| Compound | Space group | Functional | D(E) averaged from about 0.4 eV below to about 0.4 eV above EF [states/eV per atom] |
|---|---|---|---|
| Sc4S3 | Cmmm, #65 | OFR2 | 0.552 |
| Pd3AuTe8 | C2/m, #12 | HISS | 0.401 |